Simulation summary

| Crystal | System | Functional | Reaction entropy ΔS_r (298 K, 1 bar) [J/(mol K)] | Reaction zero-point energy change ΔE_ZPE [kJ/mol] |
|---|---|---|---|---|
| gas-phase ligand exchange WH2Cp2 + SiH2I2 → WHCp2I + SiH3I | - | ωB97X-D3(BJ) | -4.4 | 1.1 |
| the gas-phase protolysis Co(acac)2 + HI → Co(acac)I + Hacac | Hacac: acetylacetone (enol), acac: acetylacetonate | ωB97X-D3(BJ) | 46.9 | 14.3 |